First-principles data

At the transition-state theory on r2SCAN+rVV10 level, RuO4 adsorbed on chlorinated monoclinic HfO2(-111), with 2.3 terminal Cl and 6.9 bridging Cl per nm² (1.31 nm² cell, gas at 10 Pa) (remark: not checked against measurements; includes the strain of a crowded layer) shows a log10 of the equilibrium fractional coverage of the molecular (non-dissociated) precursor state at 250 °C, ignoring its reactions of -8.3.